Simulation summary

When a two-dimensional structure of orthorhombic Sc2O2ClBr (Pmm2) (3 layers) is calculated with rVV10, the harmonic mean of the directional hole effective masses is 1.161 m_e. When the (010) surface of Ca2Zn3Al (Cm) (4.5 Å film) is calculated with DFT (LDA) (remark: doubtful: it includes the strain energy of another functional's geometry), the surface energy per unit area is 1.06 J/m^2. When trigonal In5AlN3P3 (P3m1) is calculated with SG4, the electronic density of states near the Fermi level (within about 0.4 eV) is 0.067 states/eV per atom. When monoclinic Ag4CuAl3 (P2/m) is calculated with HISS, the electronic density of states near the Fermi level (within about 0.4 eV) is 0.210 states/eV per atom. We ran DFT-PBEsol on K4Ru2OCl10 (I4/mmm) and found that its lattice parameter a is 7.107 Å and its length of lattice vector c is 16.88 Å. As measured, it has a = 7.1, c = 16.95 Å (tetragonal, single crystal, X-ray diffraction). We ran DFT-r2SCAN on the (110) surface of La3ZnIn2 (P4/mmm) (5.3 Å film) and found that its nearest-neighbor distance averaged over all atoms is 3.246 Å, its film thickness measured between the outermost atomic centers is 3.111 Å and its minimum atomic pair distance r_min is 3.161 Å. We ran r²SCAN+rVV10 on the Mo_{Nb} defect (site 1 of 5) in monoclinic TiNb10 (C2/m) (1 in 30) and found that its electronic density of states near the Fermi level (within about 0.4 eV) is 1.350 states/eV per atom. When monoclinic Hg3Zn3Se2Te4 (Cm) is calculated with DFT-r2SCAN, the theoretical largest energy gap near the Fermi level is 0.255 eV and the theoretical HOMO-LUMO gap is 0.255 eV. When the Pt_{Si}⁰ defect (next to 4 Mo and 2 Pt) in orthorhombic MoPt2Si3 (Pmc21) (24-atom cell) is calculated with DFT-r2SCAN, the average outward displacement of the defect's nearest neighbors is 0.096 Å and the largest displacement of a host atom is 0.228 Å. When the Hf_{Bi} defect (6-fold site) in monoclinic ScBi3O6 (P21/c) (1 in 12) is calculated with DFT-HSE06, the mean distance between the dopant and its 6 nearest neighbours is 2.126 Å and the relative change in volume per atom is 1.109 %. We ran DFT-PBEsol on the Se_{Si} defect in MgSiO3 post-perovskite (16.7% Se) and found that its theoretical largest energy gap near the Fermi level is 2.856 eV and its theoretical HOMO-LUMO gap is 2.856 eV. In experiments on undoped MgSiO3 (enstatite, Pbca), the band gap is 8.8 eV (300 K, normal-incidence specular reflectance). When a two-dimensional structure of rhombohedral Bi2S2Te (R-3m) (1 layer) is calculated with HISS+SOC, the VBM depth below vacuum is 6.46 eV. We ran r²SCAN+rVV10 on the Mo_{Ti} defect in trigonal ZrTi2Te6 (P-31m) (1 in 6) and found that its lattice parameter a is 6.622 Å, its length of lattice vector c is 6.699 Å, its mean distance between the dopant and its 6 nearest neighbours is 2.786 Å and its relative change in volume per atom is -1.400 %. When the Sn_{In} defect (site 4 of 6) in triclinic Au5Ag2In6Sb2 (P1) (1 in 12) is calculated with DFT-PBEsol, the ΔE_sub is 0.11 eV. We ran DFT-r2SCAN on rhombohedral VCl3 (R-3) and found that its largest atomic spin magnetic moment is 1.863 μB. When the trirutile NiTa2O6 (001) surface (4.5 Å film) is calculated with DFT-r2SCAN, the magnetization M is 0.22 Bohr magnetons per atom.